{"compound": "gas-phase reaction Mo(CO)5(thf) → Mo(CO)4(thf) + CO", "system": "thf: tetrahydrofuran", "method": "a collision-limit estimate on PBE0-D3(BJ)", "remark": "not checked against measurements", "maximum possible log10 k∞ at 200 °C, k∞ in s⁻¹": 1.5, "maximum possible log10 k∞ at 300 °C, k∞ in s⁻¹": 4.4, "maximum possible log10 k∞ at 400 °C, k∞ in s⁻¹": 6.5}
{"compound": "gas-phase reaction WO2Cl2 → WOCl2 + O", "method": "a collision-limit estimate on ωB97M(2)//PBE0-D3(BJ)", "remark": "not checked against measurements; a ground state's spin is unsure", "maximum possible log10 k∞ at 200 °C, k∞ in s⁻¹": -58.1, "maximum possible log10 k∞ at 300 °C, k∞ in s⁻¹": -44.8, "maximum possible log10 k∞ at 400 °C, k∞ in s⁻¹": -35.5}
{"compound": "gas-phase reaction Mn(CO)5 → Mn(CO)4 + CO", "method": "a collision-limit estimate on ωB97M(2)//PBE0-D3(BJ)", "remark": "not checked against measurements; far from the other functionals; a ground state's spin is unsure", "maximum possible log10 k∞ at 200 °C, k∞ in s⁻¹": -7.7, "maximum possible log10 k∞ at 300 °C, k∞ in s⁻¹": -3.2, "maximum possible log10 k∞ at 400 °C, k∞ in s⁻¹": 0.0}
{"compound": "the gas-phase reaction HfBr(NMe2)3 → HfBr(NMe2)2 + NMe2", "method": "a collision-limit estimate on PBE0-D3(BJ)", "remark": "not checked against measurements", "maximum possible log10 k∞ at 200 °C, k∞ in s⁻¹": -22.1, "maximum possible log10 k∞ at 300 °C, k∞ in s⁻¹": -14.7, "maximum possible log10 k∞ at 400 °C, k∞ in s⁻¹": -9.5}
{"compound": "the gas-phase reaction [AlCl2(OMe)]2 → 2 AlCl2(OMe)", "method": "a collision-limit estimate on PBE0-D3(BJ)", "remark": "not checked against measurements", "maximum possible log10 k∞ at 200 °C, k∞ in s⁻¹": -11.0, "maximum possible log10 k∞ at 300 °C, k∞ in s⁻¹": -5.5, "maximum possible log10 k∞ at 400 °C, k∞ in s⁻¹": -1.6}
{"compound": "the gas-phase reaction NbI4 → NbI3 + I", "method": "a collision-limit estimate on PBE0-D3(BJ)", "remark": "not checked against measurements", "maximum possible log10 k∞ at 200 °C, k∞ in s⁻¹": -12.6, "maximum possible log10 k∞ at 300 °C, k∞ in s⁻¹": -7.3, "maximum possible log10 k∞ at 400 °C, k∞ in s⁻¹": -3.6}
{"compound": "gas-phase reaction [PbCl2]2 → 2 PbCl2", "method": "a collision-limit estimate on ωB97M-V//PBE0-D3(BJ)", "remark": "not checked against measurements", "maximum possible log10 k∞ at 200 °C, k∞ in s⁻¹": 4.1, "maximum possible log10 k∞ at 300 °C, k∞ in s⁻¹": 6.7, "maximum possible log10 k∞ at 400 °C, k∞ in s⁻¹": 8.4}
{"compound": "gas-phase reaction TaCl3(NH2)2 → TaCl3(NH2) + NH2", "method": "a collision-limit estimate on ωB97M(2)//PBE0-D3(BJ)", "remark": "not checked against measurements", "maximum possible log10 k∞ at 200 °C, k∞ in s⁻¹": -20.8, "maximum possible log10 k∞ at 300 °C, k∞ in s⁻¹": -13.9, "maximum possible log10 k∞ at 400 °C, k∞ in s⁻¹": -9.1}
{"compound": "gas-phase reaction Ta(CF3)F4 → Ta(CF3)F3 + F", "method": "a collision-limit estimate on PBE0-D3(BJ)", "remark": "not checked against measurements", "maximum possible log10 k∞ at 200 °C, k∞ in s⁻¹": -43.8, "maximum possible log10 k∞ at 300 °C, k∞ in s⁻¹": -33.1, "maximum possible log10 k∞ at 400 °C, k∞ in s⁻¹": -25.6}
{"compound": "gas-phase reaction NbOI3 → NbOI2 + I", "method": "a collision-limit estimate on ωB97M(2)//PBE0-D3(BJ)", "remark": "not checked against measurements", "maximum possible log10 k∞ at 200 °C, k∞ in s⁻¹": -15.4, "maximum possible log10 k∞ at 300 °C, k∞ in s⁻¹": -9.7, "maximum possible log10 k∞ at 400 °C, k∞ in s⁻¹": -5.7}
{"compound": "the gas-phase reaction AsH2(hmds) → AsH2 + hmds", "system": "hmds: bis(trimethylsilyl)amido", "method": "a collision-limit estimate on ωB97M-V//PBE0-D3(BJ)", "remark": "not checked against measurements", "maximum possible log10 k∞ at 200 °C, k∞ in s⁻¹": -11.7, "maximum possible log10 k∞ at 300 °C, k∞ in s⁻¹": -6.3, "maximum possible log10 k∞ at 400 °C, k∞ in s⁻¹": -2.5}
{"compound": "the gas-phase reaction TaCl4(NH2) → TaCl3(NH2) + Cl", "method": "a collision-limit estimate on ωB97M-V//PBE0-D3(BJ)", "remark": "not checked against measurements", "maximum possible log10 k∞ at 200 °C, k∞ in s⁻¹": -23.2, "maximum possible log10 k∞ at 300 °C, k∞ in s⁻¹": -16.0, "maximum possible log10 k∞ at 400 °C, k∞ in s⁻¹": -11.0}
{"compound": "gas-phase reaction GeCl2(NCMe) → GeCl2 + MeCN", "system": "NCMe: acetonitrile", "method": "a collision-limit estimate on ωB97M(2)//PBE0-D3(BJ)", "remark": "not checked against measurements", "maximum possible log10 k∞ at 200 °C, k∞ in s⁻¹": 11.5, "maximum possible log10 k∞ at 300 °C, k∞ in s⁻¹": 12.4, "maximum possible log10 k∞ at 400 °C, k∞ in s⁻¹": 13.0}
{"compound": "the gas-phase reaction CdEt → Cd + Et", "method": "a collision-limit estimate on r2SCAN-D4//PBE0-D3(BJ)", "remark": "not checked against measurements", "maximum possible log10 k∞ at 200 °C, k∞ in s⁻¹": 12.6}
{"compound": "gas-phase reaction Hf(NMe2)3(OSiH3) → Hf(NMe2)3 + OSiH3", "method": "a collision-limit estimate on r2SCAN-D4//PBE0-D3(BJ)", "remark": "not checked against measurements", "maximum possible log10 k∞ at 200 °C, k∞ in s⁻¹": -43.6, "maximum possible log10 k∞ at 300 °C, k∞ in s⁻¹": -32.7, "maximum possible log10 k∞ at 400 °C, k∞ in s⁻¹": -25.0}
{"compound": "gas-phase reaction Mn(CF3)(CO)5 → Mn(CF3)(CO)4 + CO", "method": "a collision-limit estimate on PBE0-D3(BJ)", "remark": "not checked against measurements", "maximum possible log10 k∞ at 200 °C, k∞ in s⁻¹": 0.4, "maximum possible log10 k∞ at 300 °C, k∞ in s⁻¹": 3.4, "maximum possible log10 k∞ at 400 °C, k∞ in s⁻¹": 5.5}
{"compound": "gas-phase reaction ZnMe(OEt) → Zn(OEt) + Me", "method": "a collision-limit estimate on PBE0-D3(BJ)", "remark": "not checked against measurements", "maximum possible log10 k∞ at 200 °C, k∞ in s⁻¹": -16.1, "maximum possible log10 k∞ at 300 °C, k∞ in s⁻¹": -10.1, "maximum possible log10 k∞ at 400 °C, k∞ in s⁻¹": -6.0}
{"compound": "the gas-phase reaction AlCl2(hmds) → AlCl2 + hmds", "system": "hmds: bis(trimethylsilyl)amido", "method": "a collision-limit estimate on CCSD(T)//PBE0-D3(BJ)", "remark": "not checked against measurements", "maximum possible log10 k∞ at 200 °C, k∞ in s⁻¹": -31.9, "maximum possible log10 k∞ at 300 °C, k∞ in s⁻¹": -22.7, "maximum possible log10 k∞ at 400 °C, k∞ in s⁻¹": -16.3}
{"compound": "gas-phase reaction B(NMe2)2(OH) → B(NMe2)2 + OH", "method": "a collision-limit estimate on ωB97M(2)//PBE0-D3(BJ)", "remark": "not checked against measurements", "maximum possible log10 k∞ at 200 °C, k∞ in s⁻¹": -46.7, "maximum possible log10 k∞ at 300 °C, k∞ in s⁻¹": -35.3, "maximum possible log10 k∞ at 400 °C, k∞ in s⁻¹": -27.3}
{"compound": "gas-phase reaction Se(nPr)2 → Se(nPr) + nPr", "method": "a collision-limit estimate on ωB97M(2)//PBE0-D3(BJ)", "remark": "not checked against measurements", "maximum possible log10 k∞ at 200 °C, k∞ in s⁻¹": -9.9, "maximum possible log10 k∞ at 300 °C, k∞ in s⁻¹": -4.5, "maximum possible log10 k∞ at 400 °C, k∞ in s⁻¹": -0.8}
{"compound": "gas-phase reaction Cr(CO)5(thf) → Cr(CO)4(thf) + CO", "system": "thf: tetrahydrofuran", "method": "a collision-limit estimate on r2SCAN-D4//PBE0-D3(BJ)", "remark": "not checked against measurements", "maximum possible log10 k∞ at 200 °C, k∞ in s⁻¹": 1.7, "maximum possible log10 k∞ at 300 °C, k∞ in s⁻¹": 4.6, "maximum possible log10 k∞ at 400 °C, k∞ in s⁻¹": 6.6}
{"compound": "gas-phase reaction LaCl2(OEt) → LaCl2 + OEt", "method": "a collision-limit estimate on CCSD(T)//PBE0-D3(BJ)", "remark": "not checked against measurements", "maximum possible log10 k∞ at 200 °C, k∞ in s⁻¹": -35.4, "maximum possible log10 k∞ at 300 °C, k∞ in s⁻¹": -25.9, "maximum possible log10 k∞ at 400 °C, k∞ in s⁻¹": -19.2}
{"compound": "gas-phase reaction Al(NH2)2(NMe2) → Al(NH2)(NMe2) + NH2", "method": "a collision-limit estimate on ωB97M-V//PBE0-D3(BJ)", "remark": "not checked against measurements", "maximum possible log10 k∞ at 200 °C, k∞ in s⁻¹": -32.3, "maximum possible log10 k∞ at 300 °C, k∞ in s⁻¹": -23.5, "maximum possible log10 k∞ at 400 °C, k∞ in s⁻¹": -17.3}
{"compound": "the gas-phase reaction GeH(NMe2)3 → GeH(NMe2)2 + NMe2", "method": "a collision-limit estimate on CCSD(T)//PBE0-D3(BJ)", "remark": "not checked against measurements", "maximum possible log10 k∞ at 200 °C, k∞ in s⁻¹": -14.3, "maximum possible log10 k∞ at 300 °C, k∞ in s⁻¹": -8.2, "maximum possible log10 k∞ at 400 °C, k∞ in s⁻¹": -3.9}